Computed values

H2 (one molecule) on free-standing 1H-MoS2 monolayer with a V_MoS6 defect; r2SCAN+rVV10 (remark: r2SCAN+rVV10 missed its lab check on the few such cases measured; the empty opening is metastable; one such state, which may not be the lowest); energy relative to the free gas (dissociated and chemisorbed): -2.29 eV